HgZn6O7 [R3] was studied in r2SCAN, for one domain at 0 K, where its magnitude of the longitudinal piezoelectric coefficient d33 along c equals 12.1 pC/N.